When TiGa$_3$O$_6$ (No. 146) is calculated with PBE (remark: doubtful), the mean density of states in a window of roughly ±0.4 eV centred on E$_F$ is 0.318 states/eV per atom and the spin polarization ratio near the Fermi energy is 90.12 %.
We ran PBEsol on the (10$\bar{1}$0) facet of hcp Ru (No. 194) (14.0 Å film) and found that its mean density of states in a window of roughly ±0.2 eV centred on E$_F$ is 1.230 states/eV per atom.
We ran r2SCAN on a Sb dopant on an As site (site 2 of 2) in Ta$_4$As$_3$P (No. 5) (1 in 12) and found that its ΔE$_{sub}$ is 1.8 eV.
When a (001) thin film of NbC (about 9 Å thick) is calculated with PBE, the work function φ is 3.7 eV.